Relaxed structures from a DFT study of Al on Cd's site at the Te core of the 30° Shockley partial in CdTe (F-43m)

They can include metastable forms and reference structures, such as a clean host or a free molecule. Learned potentials proposed many of the starting structures, and made any amorphous part.

The defect in the dipole's cell (AlCd287Te288, charge +1), relaxed in r2SCAN:
576
Lattice="24.8616 -22.7179 1.0841 23.4425 22.7179 -1.3517 0 0 18.5481" pbc="T T T"
Cd 33.193 11.887 -0.671
Te 30.535 10.896 -0.555
Cd 17.087 11.755 -0.555
Te 17.124 14.618 -0.553
Te 27.891 7.09 -0.458
Cd 22.473 7.984 -0.451
Cd 30.546 8.067 -0.533
Te 22.475 10.831 -0.49
Cd 25.15 11.794 -0.492
Te 25.179 14.636 -0.467
Cd 19.816 15.553 -0.475
Cd 27.854 15.609 -0.51
Cd 27.957 4.258 -0.361
Te 19.883 18.406 -0.393
Te 27.914 18.443 -0.425
Cd 22.58 19.372 -0.375
Te 30.875 -0.513 -0.132
Cd 17.475 0.338 -0.059
Cd 25.521 0.47 -0.137
Cd 33.485 0.511 -0.133
Te 20.368 -4.27 0.135
Cd 31.101 -3.354 0.107
Cd 23.033 -3.31 0.061
Te 36.62 -4.212 0.202
Cd 36.6 -7.099 0.322
Te 17.786 -8.053 0.361
Al 15.07 -3.37 0.362
Cd 12.46 -7.099 0.599
Cd 39.33 -3.388 0.604
Te 9.773 -8.005 0.724
Te 12.565 -4.25 0.652
Cd 7.144 -3.278 0.842
Te 39.592 -0.509 0.908
Te 47.587 -0.5 0.853
Cd 44.942 0.468 0.915
Te 7.235 -0.448 0.959
Cd 4.594 0.504 1.082
Te 4.869 3.335 1.324
Cd 7.586 4.261 1.336
Cd 39.951 4.372 1.321
Te 7.652 7.11 1.439
Te 39.929 7.176 1.405
Cd 37.232 0.754 1.565
Te 13.133 3.132 1.588
Te 37.25 3.51 1.635
Cd 10.37 7.977 1.555
Cd 34.536 8.127 1.623
Te 34.533 10.94 1.639
Cd 13.069 11.783 1.64
Te 15.762 7.018 1.731
Cd 15.781 4.158 1.792
Te 31.9 7.114 1.782
Cd 18.441 7.968 1.818
Te 18.443 10.825 1.769
Te 26.508 10.865 1.824
Cd 21.124 11.771 1.824
Cd 29.177 11.831 1.767
Te 21.158 14.621 1.842
Te 29.194 14.663 1.799
Te 21.261 3.301 1.934
Cd 31.934 4.292 1.865
Te 23.857 7.078 1.874
Cd 26.526 8.029 1.858
Cd 23.841 15.58 1.853
Te 23.904 18.422 1.937
Cd 26.589 19.4 1.901
Cd 13.559 0.29 2.021
Te 29.309 3.29 1.964
Cd 23.93 4.242 1.967
Te 26.873 -0.493 2.191
Te 34.868 -0.506 2.198
Cd 21.526 0.482 2.182
Cd 29.522 0.465 2.171
Te 18.877 -0.472 2.275
Cd 24.399 -18.446 2.441
Te 24.377 -4.259 2.389
Te 32.493 -4.269 2.441
Cd 19.026 -3.282 2.427
Cd 27.05 -3.326 2.375
Te 21.712 -19.42 2.513
Te 24.47 -15.608 2.53
Cd 27.158 -14.659 2.501
Te 27.177 -11.815 2.527
Cd 29.865 -10.887 2.54
Te 29.852 -8.037 2.497
Cd 24.466 -7.093 2.489
Te 16.328 -4.254 2.532
Cd 35.184 -3.376 2.485
Cd 19.176 -14.622 2.625
Te 35.246 -11.873 2.621
Cd 21.829 -10.865 2.572
Te 21.792 -8.034 2.554
Cd 32.541 -7.132 2.55
Te 19.149 -11.801 2.675
Te 37.946 -8.059 2.654
Cd 16.409 -7.119 2.653
Cd 13.773 -10.869 2.844
Cd 40.644 -7.16 2.847
Te 13.752 -8.047 2.918
Te 40.7 -4.292 2.921
Cd 43.415 -3.369 3.011
Cd 11.17 -3.266 3.049
Cd 8.42 -7.08 3.054
Te 8.495 -4.258 3.118
Te 43.593 -0.519 3.223
Cd 40.982 0.511 3.233
Cd 8.554 0.542 3.263
Te 3.268 -0.476 3.394
Te 11.173 -0.477 3.357
Cd 0.618 0.48 3.448
Te 41.183 3.316 3.624
Te 8.952 3.341 3.654
Cd 38.589 8.114 3.736
Cd 11.727 4.15 3.845
Te 11.707 7.019 3.884
Te 35.902 7.212 3.931
Cd 35.854 4.415 3.967
Cd 14.397 7.947 4.045
Te 14.409 10.82 3.97
Cd 33.176 11.859 3.97
Cd 30.54 8.054 4.104
Te 22.482 10.853 4.147
Te 30.518 10.88 4.081
Cd 17.092 11.76 4.084
Cd 25.159 11.805 4.144
Te 17.126 14.621 4.084
Cd 27.857 15.614 4.124
Te 17.219 3.287 4.152
Te 33.285 3.317 4.192
Cd 19.89 4.231 4.248
Te 19.819 7.073 4.152
Te 27.885 7.084 4.177
Cd 22.496 8.011 4.19
Te 25.181 14.644 4.168
Cd 19.819 15.555 4.162
Te 19.884 18.407 4.244
Te 27.925 18.447 4.2
Te 25.301 3.295 4.296
Cd 27.954 4.253 4.274
Cd 22.581 19.371 4.263
Te 14.913 -0.487 4.514
Te 22.871 -0.482 4.508
Te 30.873 -0.511 4.505
Cd 25.524 0.469 4.499
Cd 33.485 0.512 4.504
Cd 17.538 0.49 4.607
Cd 28.406 -18.442 4.734
Te 28.416 -4.264 4.705
Cd 31.097 -3.35 4.744
Cd 23.002 -3.312 4.692
Te 25.709 -19.404 4.755
Cd 20.427 -18.434 4.84
Te 28.488 -15.599 4.817
Cd 31.188 -14.672 4.847
Cd 25.835 -10.874 4.845
Te 25.807 -8.033 4.813
Cd 28.488 -7.107 4.808
Te 20.332 -4.256 4.757
Te 36.62 -4.214 4.839
Te 20.469 -15.605 4.937
Cd 23.152 -14.65 4.854
Te 23.153 -11.815 4.891
Te 31.213 -11.819 4.862
Cd 33.916 -10.923 4.941
Te 33.916 -8.052 4.877
Cd 20.435 -7.084 4.865
Cd 17.798 -10.844 4.99
Te 17.759 -8.016 4.978
Cd 36.6 -7.101 4.957
Cd 15.003 -3.25 4.96
Te 15.124 -11.789 5.151
Cd 39.331 -3.39 5.241
Cd 12.41 -7.114 5.264
Te 9.733 -8.042 5.368
Te 12.404 -4.304 5.351
Cd 7.169 -3.291 5.455
Te 39.593 -0.509 5.545
Te 47.584 -0.501 5.491
Te 7.251 -0.457 5.59
Cd 44.939 0.469 5.553
Cd 4.61 0.5 5.718
Cd 12.504 0.314 5.857
Te 4.886 3.331 5.958
Cd 7.611 4.249 5.989
Cd 39.951 4.375 5.958
Te 39.928 7.179 6.041
Te 7.662 7.101 6.081
Cd 37.233 0.754 6.201
Te 13.04 3.171 6.179
Cd 10.387 7.948 6.224
Te 37.25 3.51 6.271
Cd 34.535 8.12 6.261
Te 34.531 10.932 6.277
Cd 13.067 11.787 6.275
Cd 15.748 4.086 6.446
Te 15.741 6.976 6.375
Te 31.898 7.109 6.419
Te 18.437 10.817 6.408
Cd 29.172 11.824 6.406
Te 29.177 14.653 6.438
Cd 31.933 4.288 6.503
Te 23.864 7.08 6.512
Cd 18.412 7.955 6.461
Cd 26.532 8.028 6.496
Te 26.504 10.862 6.462
Cd 21.118 11.768 6.464
Te 21.157 14.619 6.48
Cd 23.84 15.579 6.491
Cd 26.599 19.396 6.531
Te 21.278 3.304 6.58
Te 29.306 3.288 6.601
Cd 23.943 4.244 6.608
Te 23.91 18.422 6.572
Te 26.869 -0.493 6.83
Te 34.869 -0.506 6.834
Cd 21.53 0.48 6.817
Cd 29.519 0.463 6.81
Te 18.891 -0.474 6.904
Te 24.361 -4.253 7.021
Cd 27.037 -3.327 7.01
Cd 24.396 -18.444 7.078
Cd 27.156 -14.655 7.136
Te 29.849 -8.035 7.132
Cd 24.45 -7.088 7.125
Te 32.49 -4.267 7.076
Cd 35.183 -3.377 7.121
Cd 18.993 -3.298 7.085
Te 21.71 -19.419 7.151
Te 24.468 -15.607 7.166
Te 27.174 -11.812 7.163
Cd 21.82 -10.852 7.209
Cd 29.862 -10.885 7.174
Te 21.773 -8.021 7.188
Cd 32.539 -7.129 7.181
Te 16.354 -4.268 7.247
Cd 19.172 -14.606 7.26
Te 35.252 -11.892 7.265
Te 19.138 -11.784 7.305
Te 37.947 -8.056 7.291
Cd 16.413 -7.078 7.309
Cd 13.769 -10.864 7.483
Cd 40.645 -7.159 7.484
Te 13.758 -8.052 7.557
Te 40.701 -4.291 7.558
Cd 43.417 -3.37 7.649
Cd 8.401 -7.086 7.698
Cd 11.08 -3.221 7.67
Te 8.431 -4.27 7.779
Te 43.593 -0.519 7.861
Cd 8.646 0.43 7.905
Cd 40.983 0.512 7.869
Te 3.273 -0.479 8.025
Cd 0.623 0.479 8.081
Te 11.234 -0.495 8.169
Te 8.932 3.281 8.306
Te 41.183 3.317 8.26
Cd 38.587 8.11 8.373
Cd 11.7 4.04 8.517
Te 11.713 6.951 8.544
Cd 35.853 4.41 8.604
Te 35.901 7.206 8.57
Te 14.405 10.821 8.604
Cd 33.175 11.859 8.604
Cd 14.38 7.948 8.671
Cd 30.542 8.052 8.742
Te 30.517 10.878 8.719
Cd 17.089 11.761 8.72
Te 17.127 14.623 8.721
Te 17.203 3.236 8.791
Te 33.283 3.314 8.83
Te 19.815 7.062 8.783
Te 27.886 7.083 8.817
Cd 22.491 8.003 8.824
Te 22.479 10.847 8.784
Cd 25.155 11.801 8.782
Te 25.174 14.64 8.808
Cd 19.82 15.556 8.799
Cd 27.849 15.609 8.764
Te 27.903 18.442 8.849
Te 25.306 3.296 8.938
Cd 19.856 4.214 8.873
Cd 27.958 4.253 8.914
Te 19.89 18.408 8.881
Cd 22.589 19.372 8.9
Te 14.87 -0.561 8.992
Te 30.872 -0.515 9.143
Cd 25.522 0.469 9.139
Cd 33.483 0.509 9.141
Te 22.87 -0.479 9.15
Cd 17.45 0.389 9.225
Te 28.408 -4.265 9.341
Cd 23.009 -3.31 9.34
Te 25.712 -19.405 9.387
Cd 28.409 -18.445 9.359
Te 28.487 -15.6 9.449
Te 25.8 -8.031 9.446
Cd 28.483 -7.109 9.444
Te 20.344 -4.247 9.415
Cd 31.091 -3.356 9.38
Cd 20.426 -18.427 9.476
Cd 31.184 -14.667 9.475
Cd 23.151 -14.646 9.489
Te 23.148 -11.81 9.524
Te 31.213 -11.815 9.494
Cd 25.831 -10.871 9.481
Te 33.916 -8.041 9.509
Cd 20.424 -7.073 9.51
Te 36.621 -4.213 9.475
Te 20.465 -15.596 9.571
Cd 33.913 -10.907 9.564
Cd 17.796 -10.845 9.635
Te 17.756 -8.023 9.63
Cd 36.602 -7.099 9.594
Cd 15.051 -3.251 9.642
Te 15.123 -11.794 9.788
Cd 12.407 -7.09 9.885
Cd 39.332 -3.388 9.878
Te 9.735 -8.044 10.001
Te 12.409 -4.293 9.958
Cd 7.136 -3.283 10.117
Te 47.591 -0.5 10.128
Te 7.234 -0.451 10.237
Te 39.592 -0.508 10.181
Cd 44.945 0.47 10.188
Cd 4.596 0.501 10.357
Te 4.87 3.333 10.595
Cd 7.589 4.258 10.602
Cd 39.951 4.373 10.595
Te 7.655 7.109 10.71
Te 39.929 7.176 10.678
Cd 37.231 0.752 10.84
Cd 10.37 7.986 10.818
Te 13.12 3.18 10.885
Te 37.25 3.508 10.91
Cd 34.535 8.119 10.898
Te 34.53 10.93 10.913
Cd 13.072 11.787 10.914
Te 15.764 7.042 11.008
Te 18.447 10.837 11.046
Cd 29.172 11.828 11.042
Cd 15.774 4.181 11.051
Cd 31.933 4.287 11.142
Te 23.859 7.078 11.149
Te 31.898 7.108 11.058
Cd 18.444 7.982 11.094
Cd 26.528 8.027 11.133
Te 26.504 10.862 11.1
Cd 21.129 11.779 11.101
Te 21.161 14.627 11.119
Te 29.181 14.658 11.076
Cd 23.845 15.584 11.132
Te 21.267 3.303 11.209
Te 29.307 3.287 11.241
Cd 23.934 4.241 11.243
Te 23.911 18.425 11.215
Cd 26.599 19.4 11.184
Cd 13.603 0.318 11.284
Cd 29.519 0.462 11.448
Te 18.878 -0.484 11.533
Te 26.87 -0.495 11.469
Te 34.867 -0.507 11.472
Cd 21.516 0.481 11.453
Cd 24.4 -18.445 11.712
Te 24.359 -4.255 11.671
Te 32.491 -4.271 11.711
Cd 19.002 -3.303 11.742
Cd 27.036 -3.329 11.652
Te 21.713 -19.418 11.783
Te 24.471 -15.608 11.799
Cd 27.16 -14.659 11.772
Te 27.177 -11.815 11.796
Cd 21.818 -10.853 11.847
Cd 29.866 -10.888 11.811
Te 21.772 -8.022 11.826
Te 29.85 -8.037 11.766
Cd 24.45 -7.089 11.763
Cd 32.541 -7.134 11.821
Cd 35.183 -3.378 11.757
Cd 19.171 -14.606 11.899
Te 35.248 -11.865 11.892
Te 37.949 -8.055 11.928
Te 19.136 -11.784 11.95
Cd 16.411 -7.089 11.959
Te 16.36 -4.275 11.96
Cd 13.768 -10.868 12.117
Cd 40.647 -7.157 12.121
Te 13.753 -8.054 12.18
Te 40.702 -4.289 12.195
Cd 8.405 -7.081 12.323
Cd 43.419 -3.369 12.284
Cd 11.121 -3.281 12.291
Te 8.446 -4.261 12.418
Te 43.594 -0.518 12.495
Cd 8.568 0.541 12.537
Cd 40.983 0.51 12.505
Te 11.183 -0.476 12.594
Te 3.275 -0.476 12.674
Cd 0.624 0.479 12.723
Te 8.943 3.347 12.929
Te 41.183 3.315 12.897
Cd 38.59 8.108 13.01
Cd 11.705 4.197 13.114
Cd 35.855 4.412 13.241
Te 11.7 7.057 13.164
Te 35.903 7.209 13.208
Te 14.41 10.829 13.249
Cd 33.175 11.859 13.237
Cd 14.399 7.956 13.322
Te 17.213 3.291 13.414
Te 19.819 7.072 13.426
Cd 30.538 8.053 13.378
Te 22.484 10.852 13.423
Te 30.517 10.88 13.356
Cd 17.094 11.764 13.362
Cd 25.161 11.805 13.421
Te 17.127 14.625 13.36
Te 25.184 14.644 13.447
Cd 19.82 15.557 13.439
Cd 27.86 15.616 13.404
Te 33.285 3.315 13.468
Cd 19.885 4.229 13.515
Te 27.883 7.082 13.454
Cd 22.496 8.01 13.464
Te 19.886 18.408 13.519
Te 27.927 18.449 13.492
Cd 22.583 19.371 13.539
Te 25.297 3.292 13.575
Cd 27.951 4.251 13.551
Te 14.901 -0.478 13.825
Te 22.864 -0.487 13.783
Te 30.873 -0.513 13.781
Cd 17.526 0.489 13.833
Cd 25.518 0.465 13.775
Cd 33.484 0.51 13.779
Te 25.71 -19.404 14.026
Cd 28.407 -18.443 14.004
Te 28.417 -4.266 13.975
Cd 31.098 -3.353 14.015
Cd 22.996 -3.316 13.988
Cd 20.427 -18.435 14.111
Te 28.49 -15.6 14.088
Cd 23.153 -14.652 14.123
Cd 31.19 -14.672 14.117
Te 31.214 -11.819 14.133
Cd 25.836 -10.876 14.114
Te 33.917 -8.051 14.149
Te 25.807 -8.036 14.079
Cd 28.488 -7.11 14.078
Te 20.325 -4.26 14.082
Te 36.62 -4.214 14.111
Te 20.469 -15.605 14.203
Te 23.154 -11.817 14.156
Cd 33.916 -10.922 14.213
Cd 20.433 -7.087 14.152
Cd 36.6 -7.1 14.23
Cd 17.796 -10.844 14.28
Te 17.755 -8.016 14.288
Cd 14.987 -3.245 14.25
Te 15.124 -11.796 14.422
Cd 12.407 -7.11 14.502
Cd 39.331 -3.389 14.514
Te 9.732 -8.04 14.634
Te 12.391 -4.297 14.611
Cd 7.169 -3.285 14.763
Te 39.593 -0.509 14.817
Te 47.585 -0.501 14.765
Cd 44.94 0.468 14.826
Te 7.268 -0.451 14.875
Cd 4.622 0.5 14.998
Cd 12.445 0.338 15.077
Te 4.881 3.333 15.234
Cd 39.952 4.371 15.232
Cd 7.603 4.254 15.26
Te 39.929 7.175 15.316
Te 13.017 3.185 15.438
Te 7.658 7.105 15.358
Cd 37.233 0.753 15.475
Te 37.251 3.509 15.547
Cd 10.379 7.96 15.508
Cd 34.534 8.122 15.535
Te 34.528 10.934 15.549
Cd 13.065 11.79 15.553
Cd 15.731 4.073 15.7
Te 15.738 6.964 15.65
Te 31.897 7.112 15.694
Cd 18.409 7.946 15.735
Te 18.436 10.808 15.684
Te 26.51 10.863 15.738
Cd 21.117 11.763 15.74
Cd 29.178 11.832 15.681
Te 29.195 14.663 15.715
Cd 31.932 4.29 15.778
Te 23.859 7.074 15.787
Cd 26.528 8.028 15.772
Te 21.156 14.615 15.756
Cd 23.839 15.577 15.768
Cd 26.593 19.398 15.814
Te 21.262 3.289 15.853
Te 29.306 3.289 15.876
Cd 23.929 4.237 15.883
Te 23.907 18.42 15.85
Te 26.87 -0.494 16.104
Te 34.869 -0.507 16.108
Cd 21.522 0.466 16.089
Cd 29.519 0.464 16.085
Te 18.871 -0.49 16.153
Cd 24.397 -18.446 16.35
Te 24.38 -4.261 16.297
Te 32.493 -4.268 16.348
Cd 27.052 -3.327 16.285
Te 21.71 -19.42 16.422
Te 24.469 -15.609 16.436
Cd 27.157 -14.658 16.407
Te 27.176 -11.815 16.433
Cd 29.864 -10.886 16.447
Te 29.852 -8.036 16.403
Cd 24.465 -7.096 16.399
Cd 35.185 -3.378 16.394
Cd 18.982 -3.299 16.402
Cd 19.176 -14.622 16.532
Te 35.248 -11.883 16.545
Cd 21.83 -10.868 16.483
Te 21.79 -8.037 16.459
Cd 32.541 -7.13 16.454
Te 19.148 -11.801 16.579
Te 37.946 -8.054 16.566
Cd 16.407 -7.124 16.623
Te 16.278 -4.27 16.677
Cd 13.77 -10.884 16.752
Te 13.749 -8.064 16.806
Cd 40.644 -7.158 16.759
Te 40.699 -4.29 16.832
Cd 43.415 -3.369 16.923
Cd 11.123 -3.168 16.904
Cd 8.418 -7.073 16.964
Te 8.487 -4.252 17.074
Te 43.592 -0.519 17.134
Cd 40.982 0.51 17.144
Cd 8.66 0.441 17.188
Te 3.272 -0.477 17.3
Cd 0.622 0.48 17.356
Te 11.268 -0.454 17.45
Te 41.183 3.315 17.535
Te 8.925 3.29 17.582
Cd 38.589 8.107 17.647
Cd 11.691 4.043 17.783
Te 11.71 6.949 17.823
Te 35.902 7.21 17.843
Cd 35.854 4.413 17.878
Cd 14.38 7.94 17.945
Te 14.403 10.813 17.879
Te 17.161 3.167 18.061
Te 33.284 3.316 18.103
Cd 19.823 4.17 18.146
Te 19.798 7.024 18.057
Te 25.303 3.297 18.211
Te 14.917 -0.834 18.384
Te 22.867 -0.483 18.423
Cd 28.406 -18.444 18.636
Te 28.42 -4.266 18.615
Te 25.709 -19.404 18.663
Te 28.483 -15.599 18.725
Te 25.812 -8.037 18.72
Cd 28.493 -7.11 18.718
Cd 20.427 -18.437 18.751
Te 20.47 -15.607 18.844
Cd 23.154 -14.655 18.763
Cd 31.179 -14.666 18.752
Te 23.158 -11.82 18.798
Te 31.211 -11.814 18.77
Cd 25.84 -10.877 18.755
Cd 33.909 -10.905 18.845
Te 33.914 -8.04 18.786
Cd 20.456 -7.099 18.783
Cd 17.807 -10.881 18.909
Te 15.124 -11.795 19.062
